| Crystal | Symmetry | Functional | Result |
|---|---|---|---|
| La2PtTe | P63/mmc, hexagonal | r2SCAN+rVV10 | electrons per atom (filled shells, La 5d) 2.0; band centre from the Fermi level (filled shells, La 5d) -2.71 eV; electrons per atom (filled shells, La 4f) 0.2; band centre from the Fermi level (filled shells, La 4f) -2.57 eV; electrons per atom (filled shells, Pt 5d) 8.9; band centre from the Fermi level (filled shells, Pt 5d) -3.74 eV |
| Se3Tl3U | P21/m, monoclinic | r2SCAN+rVV10 | electrons per atom (filled shells, Se 4p) 4.4; band centre from the Fermi level (filled shells, Se 4p) -3.44 eV |
| AsLaNZn2 | Cmcm, orthorhombic | DFT-r2SCAN | electrons per atom (filled shells, As 4s) 1.7; band centre from the Fermi level (filled shells, As 4s) -12.00 eV; electrons per atom (filled shells, As 4p) 4.2; band centre from the Fermi level (filled shells, As 4p) -4.22 eV; electrons per atom (filled shells, N 2p) 4.4; band centre from the Fermi level (filled shells, N 2p) -3.56 eV |
| MnNi9Ta2 | P4/mmm, tetragonal | DFT-r2SCAN | electrons per atom (filled shells, Ta 5d) 4.1; band centre from the Fermi level (filled shells, Ta 5d) -4.13 eV; electrons per atom (filled shells, Mn 3d) 5.6; band centre from the Fermi level (filled shells, Mn 3d) -3.16 eV; electrons per atom (filled shells, Ni 3d) 8.8; band centre from the Fermi level (filled shells, Ni 3d) -2.67 eV |
| AlLa2Pd3Si4 | P-4m2, tetragonal | DFT-r2SCAN | electrons per atom (filled shells, La 5d) 2.3; band centre from the Fermi level (filled shells, La 5d) -2.73 eV; electrons per atom (filled shells, La 4f) 0.2; band centre from the Fermi level (filled shells, La 4f) -1.99 eV; electrons per atom (filled shells, Pd 4d) 9.2; band centre from the Fermi level (filled shells, Pd 4d) -4.12 eV |
| AgF8Li2Tc | Cmmm, orthorhombic | DFT-r2SCAN | electrons per atom (filled shells, Ag 4d) 9.4; band centre from the valence band top (filled shells, Ag 4d) -2.56 eV; electrons per atom (filled shells, Tc 4d) 4.5; band centre from the valence band top (filled shells, Tc 4d) -3.43 eV; electrons per atom (filled shells, F 2p) 5.6; band centre from the valence band top (filled shells, F 2p) -3.97 eV |
| C16H12Cl4N2 | P21/c, monoclinic | r2SCAN+rVV10 | electrons per atom (filled shells, C 2p) 2.7; band centre from the valence band top (filled shells, C 2p) -5.27 eV; electrons per atom (filled shells, H 1s) 0.7; band centre from the valence band top (filled shells, H 1s) -5.72 eV; electrons per atom (filled shells, N 2p) 3.4; band centre from the valence band top (filled shells, N 2p) -3.78 eV |
| Au2P2Se6Tl2 | C2/m, monoclinic | r2SCAN+rVV10 | electrons per atom (filled shells, Se 4p) 4.4; band centre from the valence band top (filled shells, Se 4p) -2.73 eV |
| AgKNaPS4 | I-4, tetragonal | DFT-r2SCAN | electrons per atom (filled shells, K 3p) 6.0; band centre from the valence band top (filled shells, K 3p) -13.57 eV; electrons per atom (filled shells, Ag 4d) 9.8; band centre from the valence band top (filled shells, Ag 4d) -3.23 eV; electrons per atom (filled shells, P 3p) 2.8; electrons per atom (filled shells, S 3p) 4.8 |
| Br2Cl4IrRb2 | I4/mmm, tetragonal | r2SCAN+rVV10 | electrons per atom (filled shells, Cl 3p) 5.5; band centre from the Fermi level (filled shells, Cl 3p) -2.56 eV |
| C3H10N2TeZn | Pbcm | r2SCAN+rVV10 | electrons per atom (filled shells, N 2p) 4.1; band centre from the valence band top (filled shells, N 2p) -6.14 eV; electrons per atom (filled shells, H 1s) 0.6; band centre from the valence band top (filled shells, H 1s) -6.32 eV; electrons per atom (filled shells, Zn 3d) 10; band centre from the valence band top (filled shells, Zn 3d) -5.73 eV |
| Ga2SnSr | Pnma, orthorhombic | DFT-r2SCAN | electrons per atom (filled shells, Ga 4s) 1.2; band centre from the Fermi level (filled shells, Ga 4s) -6.50 eV; electrons per atom (filled shells, Ga 4p) 2.4; band centre from the Fermi level (filled shells, Ga 4p) -3.08 eV; electrons per atom (filled shells, Sn 5s) 1.4; band centre from the Fermi level (filled shells, Sn 5s) -7.37 eV |
| InRh4VZn2 | P4/mmm, tetragonal | DFT-r2SCAN | electrons per atom (filled shells, V 3d) 3.7; band centre from the Fermi level (filled shells, V 3d) -2.93 eV; electrons per atom (filled shells, Rh 4d) 8.5; band centre from the Fermi level (filled shells, Rh 4d) -2.93 eV; electrons per atom (filled shells, Zn 3d) 10; band centre from the Fermi level (filled shells, Zn 3d) -7.44 eV |
| AgMnO4Pd | Imma, orthorhombic | r2SCAN+U | electrons per atom (filled shells, O 2p) 5.0; band centre from the valence band top (filled shells, O 2p) -4.31 eV |
| AmNO2Ta | Ama2, orthorhombic | DFT-r2SCAN | electrons per atom (filled shells, Am 6d) 1.0; band centre from the Fermi level (filled shells, Am 6d) -5.38 eV; electrons per atom (filled shells, Am 5f) 6.7; band centre from the Fermi level (filled shells, Am 5f) -0.35 eV; electrons per atom (filled shells, Ta 5d) 2.6; band centre from the Fermi level (filled shells, Ta 5d) -5.87 eV |
| YZr3 | Cmcm | DFT-r2SCAN | electrons per atom (filled shells, Y 4d) 2.2; band centre from the Fermi level (filled shells, Y 4d) -1.31 eV; electrons per atom (filled shells, Zr 4d) 3.0; band centre from the Fermi level (filled shells, Zr 4d) -1.22 eV |
| Al5Ni4V | P4/mmm, tetragonal | DFT-r2SCAN | electrons per atom (filled shells, V 3d) 4.0; band centre from the Fermi level (filled shells, V 3d) -1.71 eV; electrons per atom (filled shells, Ni 3d) 9.0; band centre from the Fermi level (filled shells, Ni 3d) -2.44 eV; electrons per atom (filled shells, Al 3p) 2.4; band centre from the Fermi level (filled shells, Al 3p) -4.39 eV |
| MoPdTi4 | P4/mmm, tetragonal | DFT-r2SCAN | electrons per atom (filled shells, Ti 3d) 2.9; band centre from the Fermi level (filled shells, Ti 3d) -1.26 eV; electrons per atom (filled shells, Mo 4d) 5.5; band centre from the Fermi level (filled shells, Mo 4d) -1.84 eV; electrons per atom (filled shells, Pd 4d) 9.2; band centre from the Fermi level (filled shells, Pd 4d) -4.01 eV |
| Al2Ge4Mo3 | C2, monoclinic | DFT-r2SCAN | electrons per atom (filled shells, Mo 4d) 5.6; band centre from the Fermi level (filled shells, Mo 4d) -2.36 eV; electrons per atom (filled shells, Al 3p) 2.0; band centre from the Fermi level (filled shells, Al 3p) -4.32 eV; electrons per atom (filled shells, Ge 4s) 1.3; band centre from the Fermi level (filled shells, Ge 4s) -8.95 eV |
| C4H6LiN3O6 | P-1, triclinic | r2SCAN+rVV10 | electrons per atom (filled shells, H 1s) 0.4; band centre from the valence band top (filled shells, H 1s) -6.65 eV |
| ordered Mg0.5Zn0.5O | Pna21, orthorhombic | DFT-r2SCAN | electrons per atom (filled shells, Zn 3d) 9.9; band centre from the valence band top (filled shells, Zn 3d) -4.03 eV; electrons per atom (filled shells, O 2p) 5.5; band centre from the valence band top (filled shells, O 2p) -2.12 eV |
| C10H6AgNO2 | P-1 | r2SCAN+rVV10 | electrons per atom (filled shells, Ag 4d) 9.8; band centre from the valence band top (filled shells, Ag 4d) -2.23 eV; electrons per atom (filled shells, C 2p) 2.6; band centre from the valence band top (filled shells, C 2p) -5.60 eV; electrons per atom (filled shells, O 2p) 4.7; band centre from the valence band top (filled shells, O 2p) -4.02 eV |
| AgCuInGaSe4 | I-4 | r2SCAN+rVV10 | electrons per atom (filled shells, In 5p) 1.5; electrons per atom (filled shells, Ga 4s) 1.0; band centre from the valence band top (filled shells, Ga 4s) -7.88 eV; electrons per atom (filled shells, Ga 4p) 1.7; electrons per atom (filled shells, Se 4p) 4.6; band centre from the valence band top (filled shells, Se 4p) -3.46 eV |
| AtBa2Br3 | P-4m2, tetragonal | r2SCAN+rVV10 | electrons per atom (filled shells, Ba 5p) 6.0; band centre from the valence band top (filled shells, Ba 5p) -12.10 eV; electrons per atom (filled shells, At 6p) 5.7; band centre from the valence band top (filled shells, At 6p) -1.01 eV; electrons per atom (filled shells, Br 4p) 5.8; band centre from the valence band top (filled shells, Br 4p) -1.89 eV |